Computed values

Calculations on an O vacancy with added 2 H near the interface of SiO2 on the polar faces of 4H-SiC (d = 2.6 Å into a-SiO2 from interface 1, 4H-SiC(0001) Si face / a-SiO2) with HISS (remark: one site in one model; includes a wider rearrangement of the stack; its rebonding leaves an atom further out short of a bond; not checked against measurements) yield a binding energy (positive if bound) relative to 2 free H atoms (charge +2 before and after) of 5.69 eV and a binding energy (positive if bound) relative to 2 free H atoms (Fermi level at the VBM of 4H-SiC) of 5.69 eV.

With r2SCAN, we obtain for a Si vacancy with added 2 H near the interface of pseudomorphic Si0.5Ge0.5 on Si(001) (Si side of interface 1, d = 3.4 Å) (remark: one site in one model; not checked against measurements) a binding energy (positive if bound) relative to 2 free H atoms (charge 0 before and after) of 6.16 eV, a binding energy (positive if bound) relative to 2 free H atoms (charge -2 before and after) of 5.63 eV, a binding energy (positive if bound) relative to 2 free H atoms (Fermi level at the VBM of Si0.5Ge0.5) of 6.16 eV, a binding energy (positive if bound) relative to 2 free H atoms (Fermi level at mid-gap of Si0.5Ge0.5) of 5.95 eV and a binding energy (positive if bound) relative to 2 free H atoms (Fermi level at the CBM of Si0.5Ge0.5) of 5.74 eV.

Calculations on a complex of one oxygen vacancy and 2 hydrogen atoms near the interface of HfSiO4 on Si(001) (0.4 Å into amorphous HfSiO4 from interface 1, the upper Si(001) face against HfSiO4) with HSE06 (remark: one site in one model; not checked against measurements) yield a binding energy (positive if bound) relative to 2 free H atoms (charge +1 before and after) of 4.24 eV.

Calculations on a complex of one nitrogen vacancy and 2 hydrogen atoms near the interface of Si3N4 on Si(001) (0.3 Å deep in a-Si3N4, measured from interface 1) with r2SCAN (remark: one site in one model; a nearby site is lower; a lower state of another sort isn't counted; not checked against measurements) yield a binding energy (positive if bound) relative to 2 free H atoms (charge +1 before and after) of 8.40 eV.